Computed values

formula & symmetry & theory & bulk modulus [GPa] \\
\hline
CaSnTeO$_{6}$ & Pna2$_{1}$ & r²SCAN+rVV10 & 145 \\
ZnMoTeO$_{6}$ & P2$_{1}$2$_{1}$2 & DFT (r2SCAN) & 58 \\
Nb$_{2}$Ni$_{3}$Si & P6$_{3}$/mmc & DFT-PBEsol & 233 \\
TaSiTe & P4/nmm & DFT (r2SCAN) & 44 \\
RbGa$_{4}$Ge & Pmn2$_{1}$ & r²SCAN+rVV10 & 29 \\
AgAuScInO4 & R3m & r²SCAN+rVV10 & 143 \\
W$_{3}$MoZn$_{4}$Al$_{8}$ & P2$_{1}$/m & r²SCAN+D4 & 162 \\
Sr$_{4}$Cu(AsO$_{4}$)$_{3}$ & I$\bar{4}$2d & DFT (r2SCAN) & 62 \\
HfCoGe & Pnma & DFT (r2SCAN) & 164 \\
KSc$_{8}$Ta$_{8}$C$_{12}$Br$_{8}$ & P$\bar{3}$m1 & DFT (r2SCAN) & 66 \\
In6AlAs7 & Cm & r²SCAN+rVV10 & 62 \\
V$_{8}$S$_{7}$ & Pm & DFT (r2SCAN) & 89 \\